{"formula": "GaSb", "sg": "F-43m", "case": "in compression along [110], other stresses relaxed", "xc": "r2SCAN", "minimum Ga–Sb distance at maximum stress among atoms that are neighbors in the unstrained crystal [Å]": 2.59, "maximum Ga–Sb bond length at peak stress (bonds as defined in the unstrained crystal) [Å]": 2.64}